Computed values

Q: What does r2SCAN+rVV10 give for the (010) surface of W4Ni3 [Cm] (4.0 Å film) (remark: doubtful: the cell's symmetry or starting geometry may have kept it from a lower structure)?
A: The mean density of states in a window of roughly ±0.2 eV centred on EF is 1.198 states/eV per atom.

Task: estimate the GGA-PBEsol result for ZrRhSn [P-62c, hexagonal].
Answer: mean density of states in a window of roughly ±0.4 eV centred on EF 0.415 states/eV per atom